Calculations on WO in Pm-3m with MACE-MPA-0 (machine-learned potential) yield a bulk modulus of 136 GPa.
With PET-OMat-S (machine-learned potential), we obtain for PtPdFe6 in P4/mmm a bulk modulus of 124 GPa.
With PET-OMAD-S (machine-learned potential), we obtain for TiSi in Cmmm a bulk modulus of 134 GPa.
With PET-OMat-S (machine-learned potential), we obtain for HgS in P63mc a bulk modulus of 48 GPa. Measurements on HgS (cinnabar, P3121) find a bulk modulus of 19.4 GPa (diamond-anvil powder XRD).